{"formula": "monolayer GeS in the SnS structure", "case": "armchair strain: +2%, zigzag axis: fixed, ions relaxed, initial structure: polar", "xc": "r²SCAN+rVV10", "remark": "not checked against measurements", "shortest germanium–sulfur distance for 5-coordinate germanium [Å]": 2.41, "longest Ge–S bond length (5-fold coordinated Ge) [Å]": 3.56}